At the r²SCAN level, cubic NNb [No. 225] (compressed along the [111] axis, cell otherwise free to relax) (remark: not checked against measurements; in r2SCAN the structure is unstable, or nearly so, even before it's strained; earlier instabilities weren't tested) shows an ideal compressive strength (first maximum of the true stress) of 36.5 GPa, an engineering compression strain ε_peak corresponding to the peak stress of 17.3 % and an ideal strength normalized by Young's modulus of 0.198.